ZrSn₃C₄ (zirconium tin carbide) in Pm, #6, at 3 GPa; r2SCAN+rVV10; N(E) within ~0.2 eV of E_F: 0.274 states/eV per atom
W₃Ag intermetallic in P2/m, #10, -2% uniaxial strain along [010]; PBE; N(E) within ~0.2 eV of E_F: 0.633 states/eV per atom; strain energy E_s: 2.484 meV atom⁻¹; tension-positive uniaxial stress: -2.411 GPa